Calculated properties

| Crystal | Symmetry | System | Functional | Result | lab value |
|---|---|---|---|---|---|
| PdIn24As7Se48 | #1 | - | r²SCAN+rVV10 | formation energy -0.50 eV/atom | - |
| InSbS | C2/m | (100) surface | r²SCAN+rVV10 | ionization energy 5.38 eV | - |
| Sr2TmTaO6 | #14 | - | r2SCAN meta-GGA | formation energy -3.52 eV/atom | - |
| Ag2BeSiSe4 | I-4 | - | r²SCAN+rVV10 | density 5.36 g/cm³; energy above competing phases 19 meV/atom; cohesive energy 3.70 eV/atom | - |
| Pd13B2 | P-1 | (100) surface | r2SCAN meta-GGA | work function 4.81 eV | - |
| MgNiSb2 | #164 | - | r2SCAN meta-GGA | mean energy of a set of vacancies 0.42 eV | - |
| Li8Cd | #139 | - | r2SCAN meta-GGA | shear modulus 7 GPa; Young's modulus 17 GPa | - |
| LiCu3 | #139 | - | r2SCAN meta-GGA | volume 11.6 Å³/atom | - |
| Mn2Ga2Sn | #12 | - | r2SCAN meta-GGA | net magnetic moment 0.00 μB/atom | - |
| Tc5Si3(110) surface | #140 | - | DFT (PBEsol) | work function 4.85 eV | - |
| Y3NiTe | #12 | - | r2SCAN meta-GGA | density 5.76 g/cm³; energy above competing phases 37 meV/atom; cohesive energy 4.63 eV/atom; states at Fermi level 0.79 per eV per atom | - |
| CaGeO3 | I41/a | - | r2SCAN meta-GGA | shear modulus 67 GPa; Young's modulus 172 GPa | CaGeO3 (perovskite, Pnma): shear modulus = 109 GPa (isotropic aggregate) |